First-principles data

HSE06 run on Al1 As1 In1 Sb1 (space group #26) finished: computed VBM–CBM gap = 0.90 eV
HSE06 run on Cd1 Mg1 Te2 (space group #38), +3% strain applied along the [010] axis finished: computed VBM–CBM gap = 2.09 eV
HSE06 run on Cd5OTe4 (space group I-4m2) finished: computed VBM–CBM gap = 1.19 eV
MGGAC run on C12 F8 N4 O2 (space group #12) finished: computed VBM–CBM gap = 1.56 eV
HSE06 run on BaRhSO6 (space group P312), +2.25% shear strain between [0001] and [11-20] (remark: doubtful: the cells may differ in a second way, such as a distortion that only some of them made, so their differences needn't come from the stated change) finished: computed VBM–CBM gap = 1.54 eV
HSE06+D3 run on Al2 Mg2 Se5 (space group #164), shear strain of +3% between the [1-100] and [0001] directions finished: computed VBM–CBM gap = 2.20 eV
r2SCAN run on Al7 Mo6 (space group #166), +1% strain applied along the [0001] axis finished: computed VBM–CBM gap = 0.00 eV
r2SCAN run on Fe1 Ge3 Ir4 Sr2 (space group #115), +1.5% strain applied along the [110] axis finished: computed VBM–CBM gap = 0.00 eV
r2SCAN run on Ca1 O8 P2 Ti1 (space group #12) finished: computed VBM–CBM gap = 2.78 eV
GLLB-SC run on As4 Cl4 S2 Se1 Te1 (space group #8) finished: computed VBM–CBM gap = 1.84 eV
HSEsol run on Nb1 S4 Se4 W3 (space group #44), uniaxially strained by +3% along [001], zero transverse strain finished: computed VBM–CBM gap = 0.00 eV
HSE03 run on Ca4PdCuZn2 (space group P-6m2) finished: computed VBM–CBM gap = 0.00 eV
PBEsol run on Nb2 O7 Sr2 (space group #36) finished: computed VBM–CBM gap = 2.64 eV [experimental value: band gap = 3.9 eV (layered perovskite)]
rVV10 run on Cl1 Mn1 O3 (space group #36), at 6 GPa finished: computed VBM–CBM gap = 1.45 eV
r²SCAN+D3(BJ)-ATM run on C6H12Se2 (space group #2), at 2 GPa finished: computed VBM–CBM gap = 1.78 eV
LDA run on Fe4IrPdSi2 (space group P-4m2) (remark: doubtful: it relaxed to a cell whose proportions differ from the given one's by over 8%) finished: computed VBM–CBM gap = 0.00 eV
evGW@r²SCAN run on Al5 As4 In1 P2 (space group #156), -1% strain applied along the [1-100] axis finished: computed VBM–CBM gap = 1.24 eV
LDA run on Co2 Sn3 (space group #194) finished: computed VBM–CBM gap = 0.00 eV
DD-r²SCANH+SOC run on C4H7I2NO2 (space group #9) finished: computed VBM–CBM gap = 4.73 eV
HSE06 run on Hg1 Mn1 Se1 Te1 (space group #115) (remark: not the ground state) finished: computed VBM–CBM gap = 0.61 eV
r2SCAN run on Al3 Ni1 Y1 (space group #62) finished: computed VBM–CBM gap = 0.00 eV
r2SCAN run on Ga1 N4 Y3 (space group #12) finished: computed VBM–CBM gap = 1.19 eV
MGGAC run on Co5 P2 Y2 (space group #123) finished: computed VBM–CBM gap = 0.00 eV
rMGGAC run on Li6 N8 Nb1 Pb4 Ta1 (space group #5), cell parameters taken from Li6Ba4TaNbN8 finished: computed VBM–CBM gap = 1.36 eV